Simulation summary

Q: What does GGA-PBEsol give for an isolated Mo adatom on Ta(110) with 25% Bi in the top layer (remark: the same calculation in r2SCAN+rVV10 missed its lab check on metal adatoms; the adatom is metastable, as it's lower once it enters or rearranges the surface; the adatom is partly embedded, or the surface buckles under it; the added element's arrangement is assumed)?
A: The adsorption energy relative to the free atom (negative = bound) is -5.102 eV.

Q: What does rev-vdW-DF2 give for an adlayer of NH3 on Mo/Si-terminated tetragonal MoSi2(110) (1.25 nm² cell) (remark: the program warned about an electronic state)?
A: The electron work function at a surface coverage of 5.6 nm⁻² is 2.41 eV and the average Bader charge per adsorbate at a coverage of 5.6 nm⁻² is -0.07 e.

Task: estimate the r²SCAN+rVV10 result for monoclinic P21/c ZrO₂ with 3.12% cation-site Be doping and 1.56% of O sites vacant for charge compensation (in-plane lattice fixed to the polar phase's (001) plane at -2% biaxial strain, most stable orientation of this phase, one Zr₃₁BeO₆₃ special quasirandom structure).
Answer: crystal density 5.860 g/cm^3 and effective phonon frequency of the polar modes 365 cm^-1

Task: estimate the r²SCAN molecular dynamics result for one impact of a neutral 25 eV Cl atom on W(110) without adsorbates (normal incidence, aimed 0.1 Å from the topmost W atom, impact parameters 0.10 Å to top-layer W and 1.48 Å to W lying 2.1 Å below the top, slab temperature 0 K, depth measured from the topmost host atom (negative above it)) (remark: one trajectory, not a mean).
Answer: kinetic energy (KE) of the substrate atoms at a simulation time of 0.7 fs 0.00 eV, kinetic energy (KE) of the substrate atoms at a simulation time of 5.9 fs 0.00 eV, kinetic energy (KE) of the substrate atoms at a simulation time of 11 fs 0.01 eV, kinetic energy (KE) of the substrate atoms at a simulation time of 16.3 fs 0.04 eV, kinetic energy (KE) of the substrate atoms at a simulation time of 20.4 fs 2.78 eV and kinetic energy (KE) of the substrate atoms at a simulation time of 27.4 fs 11.99 eV

Q: What does r²SCAN+rVV10 give for a (001)-cut slab of alpha-PbO₂-type TiO₂ (Pbcn) with 10 cationic layers and vacuum on both sides (Miller indices referred to a 4.5 × 5.5 × 4.9 Å cell, clean surface) (remark: not checked against measurements)?
A: The ⟨q_Bader⟩ of cations in cation layer 1 (surface layer = 1, average of both faces) is 2.29 e, the ⟨q_Bader⟩ of cations in cation layer 2 (surface layer = 1, average of both faces) is 2.35 e, the ⟨q_Bader⟩ of cations in cation layer 3 (surface layer = 1, average of both faces) is 2.35 e, the ⟨q_Bader⟩ of cations in cation layer 4 (surface layer = 1, average of both faces) is 2.35 e and the ⟨q_Bader⟩ of cations in cation layer 5 (surface layer = 1, average of both faces) is 2.35 e.

Task: estimate the HSE06 hybrid DFT result for a nearest-neighbor Vac_N–Hᵢ pair in beta-trisilicon tetranitride (space group P6₃/m) (charge -3, spin 1/2, on the N site with 3 Si at a mean 1.74 Å, about Cs symmetry, nucleus: H with 1 Si at 1.57 Å, part of the defect, 1.57 Å from the atom with the most spin).
Answer: isotropic ¹H HFCC a_iso -11.9 MHz, electron–nuclear dipolar coupling A_dip of ¹H (A∥ = A_iso + 2A_dip) 3.35 MHz, site spin magnetisation (Voronoi-cell integration) 0.015 electrons and integrated s spin density inside the atomic PAW sphere -0.003 electrons

Q: What does CCSD(T) with measured sublimation enthalpies give for the reaction Rh(C2H4)2Cp(g) + 49/2 O3(g) → Rh(s) + 9 CO2(g) + 49/2 O2(g) + 13/2 H2O(g)?
A: The reaction enthalpy at 298 K is -91.97 eV.

Task: estimate the r²SCAN+rVV10 result for the etch step *MoO2F + *F → MoO2F2(g) (the Mo is an adatom, and takes F from the terrace) on Mo(110) with 8.0 F/nm² on the terrace (A = 1.12 nm² per surface cell) (remark: the saddle covers only part of the step; the saddle may be that of another motion).
Answer: Bader charge on the reacting F atom in the transition state -0.67 e

Task: estimate the GGA-PBEsol result for Gd-doped tetragonal (P42/nmc) ZrO₂ with Gd on 12.5% of cation sites and compensating vacancies on 3.12% of O sites (in-plane lattice fixed to the polar phase's (111) plane at 0% biaxial strain, most stable orientation of this phase, one Zr₂₈Gd₄O₆₂ special quasirandom structure) (remark: not checked against measurements; the tetragonal cell is distorted, and is tetragonal only on average).
Answer: mean optical dielectric constant 5.40

Q: What does r²SCAN+rVV10 give for one HF molecule on free-standing monolayer h-BN with a ten-atom hole (two fused rings) whose 8 rim atoms each carry one H (transition state for passage through the defect, whose two faces differ after relaxation, one taken as the upper)?
A: The calculated Γ–Γ electronic gap with 94 membrane atoms per supercell is 4.66 eV.

Task: estimate the r²SCAN on HSE06 geometries result for Y_Hf in baddeleyite-type hafnium(IV) oxide (charge +1, spin 1, about C1 symmetry, nucleus: Y with 7 O at 2.17 to 2.36 Å, part of the defect, 2.36 Å from the atom with the most spin) (remark: a lower, rearranged state exists; the isotropic part lacks core polarization).
Answer: ⁸⁹Y Fermi contact coupling a_iso -0.63 MHz and ⁸⁹Y uniaxial hyperfine constant (A∥ − a_iso)/2 -0.86 MHz

Task: estimate the r²SCAN+rVV10 result for a surface Ga atom (bonded to 3 O, and to O of the adsorbate; 2.0 Å below the adsorbate-free surface's top heavy atom) beside reacted MoO2Cl2 (split into ClMoO2 (on Ga and O) and Cl (on Zn)) on bare amorphous InGaZnO4 (coverage 0.86 per nm²) (remark: one small patch, and a learned potential made the glass; other products may be lower).
Answer: min. Ga-O bond distance 1.78 angstrom, d_max(Ga–O) 1.86 angstrom and r(Ga_surf–O_ads) 1.89 angstrom

Q: What does r²SCAN+rVV10 give for Pt_6 on O-terminated TiN(111), O filling every site of the next N layer (remark: an idealized termination; this method missed its lab check; reactions weren't searched for, so a lower one may exist)?
A: The ΔE (surface-bond-breaking vs lowest-energy intact configuration) is -1.82 eV.

Task: estimate the CCSD(T)//PBE0-D3(BJ) result for the gas-phase reaction SiH2(NMe2)2 → Si(NMe2)2 + H2 (remark: the same calculation in ωB97M-V missed its lab check).
Answer: one-step activation enthalpy at 298 K 301.5 kJ/mol

Q: What does PBE0-D3(BJ)//ωB97X-D3(BJ) give for the gas-phase ion-pair formation e⁻ + iPr-fmd → (CH3)2CHNCHN⁻ + iPr⁺ + e⁻ (parent molecule: the neutral radical of the N,N'-diisopropylformamidinato ligand) (remark: not checked against measurements)?
A: The thermodynamic threshold (T = 0 K) is 8.68 eV.

Q: What does ωB97M-V//ωB97X-D3(BJ) give for gaseous LuO (name: lutetium monoxide)?
A: The cation relaxation energy (E_relaxed − E_neutral geometry) is -0.03 eV and the energy of the relaxed anion relative to the anion at the neutral geometry is -0.06 eV.